DFT results

bare Ge(100), with buckled dimers (p(2×2)), surface Ge atom (bonded to 3 Ge, and to O of the adsorbate; 0.7 Å below the adsorbate-free surface's top heavy atom) beside intact adsorbed acetic acid, coverage 0.78 per nm²; HSE06 ΔSCF on r²SCAN+rVV10 geometries (remark: a 3p hole stands in for the 3d one); Ge 3d5/2 XPS binding energy referred to the vacuum level of the surface before adsorption and calibrated to a single measured peak 34.39 eV; Ge 3d5/2 binding energy shift relative to the substrate peak 0.57 eV
hydrogen-passivated Si₀.₅Ge₀.₅(100)-2×1 surface (one H on each dimer atom), surface Ge atom (bonded to H, Si and Ge, and to In of the adsorbate; 0.2 Å above the adsorbate-free surface's top heavy atom; one of 2 alike) beside reacted InMe3 (split into CH3In (on Ge) and 2 × CH3 (on Si)), coverage 0.82 × 10¹⁴ cm⁻²; PBEsol ΔSCF on r²SCAN+rVV10 geometries (remark: its lab check passed, but had no case like this; one random arrangement of the alloy; a 3p hole stands in for the 3d one; other products may be lower); Ge 3d5/2 XPS binding energy referred to the vacuum level of the surface before adsorption and calibrated to a single measured peak 33.68 eV; Ge 3d5/2 binding energy shift relative to the substrate peak -0.01 eV